Calculated properties

| Formula | Theory | Remark | Result |
|---|---|---|---|
| MoSe2 on MoSi2N4 | r2SCAN+rVV10 with HSE06 band edges | this method failed a lab check: barrier for holes | hole barrier from the lower sheet into the upper -0.396 eV |
| film of MgRh on β-Ga<sub>2</sub>O<sub>3</sub>(-201) | DFT-r2SCAN | - | interface energy -0.23 J/m² |
| SiO<sub>2</sub>(amorphous)/HfO<sub>2</sub>(largely crystalline) with a layer of 50% Nb–50% Zr mixed oxide | DFT-r2SCAN | a learned potential made the glass | threshold shift -0.132 V; added thickness 2.991 Å; energy per cation from its crystalline oxide 0.198 eV |
| crystalline Au in contact with a-ZrO<sub>2</sub> | r2SCAN with HSE06 band edges | a learned potential made the glass; doubtful | hole barrier 2.879 eV |